{"compound": "exchange reaction TiHF3(g) + BH3(g) → TiH2F2(g) + BH2F(g)", "method": "ωB97X-D3(BJ)", "distance between the newly bonded Ti and H atoms in the first product [angstrom]": 1.68, "Ti–H Mayer bond order in the first product (new bond)": 0.97, "Hirshfeld charge of Ti in the first product [e]": 0.68, "length of the newly formed B–F bond in the second product [angstrom]": 1.32, "Mayer bond order of the new B-F bond in the second product": 1.21, "Hirshfeld charge of the boron atom in the second product [e]": 0.26}